Simulation summary

interstitial O near the SiO2/4H-SiC interfaces on both polar faces (model 3), 5.6 Å into 4H-SiC from interface 1, Si face (0001) of 4H-SiC against SiO2, bonded to 1 C + 2 Si at charge +2 and to 4 Si at charge -2 / HSE (remark: one site in one model; its depth differs with its charge) / net spin moment of the cell at charge +1: 1 Bohr magnetons / shortest bond length of the O atom, to C, charge state +1: 1.382 Å / q_IAO(O), charge state +1: -0.56 e / largest atomic Hirshfeld spin population, on C, charge state +1: 0.53 Bohr magnetons